Computed values

With revPBE, we obtain for Ga₄Al₃BN₄As₄ (P3m1, no. 156) a near-Fermi-level density of states (DOS, window half-width ≈ 0.4 eV) of 0.116 states/eV per atom.
With PBE, we obtain for ZrRuO₄ (I4₁md, no. 109) a near-Fermi-level density of states (DOS, window half-width ≈ 0.4 eV) of 0.535 states/eV per atom.
Calculations on a neutral Ru-site vacancy (V_Ru) in ReRuB₄ (P6̄m2, no. 187) (supercell size: 24 atoms) with LDA yield a near-Fermi-level density of states (DOS, window half-width ≈ 0.4 eV) of 0.267 states/eV per atom.
With r²SCAN+rVV10, we obtain for a neutral native H interstitial (Hᵢ) in cubic LuH₂ (supercell size: 24 atoms) a near-Fermi-level density of states (DOS, window half-width ≈ 0.4 eV) of 0.165 states/eV per atom.
With PBE, we obtain for Zr6CuBi2 (P-62m) a near-Fermi-level density of states (DOS, window half-width ≈ 0.4 eV) of 0.813 states/eV per atom.
With PBE, we obtain for a substitutional Ni impurity at the Co site (Ni_Co) in C15 TaCo₂ (Fd3̄m, no. 227) (1 out of 16) a near-Fermi-level density of states (DOS, window half-width ≈ 0.4 eV) of 1.417 states/eV per atom, a DOS spin polarization near E_F of -12.22 % and a maximum site-projected spin moment of 0.377 Bohr magnetons.
With PBEsol, we obtain for Mo₅B₂Si (Fmmm, no. 69) a near-Fermi-level density of states (DOS, window half-width ≈ 0.4 eV) of 0.615 states/eV per atom.
Calculations on AgAl₃ (C2/m, no. 12) with PBEsol (remark: doubtful) yield a near-Fermi-level density of states (DOS, window half-width ≈ 0.4 eV) of 0.314 states/eV per atom.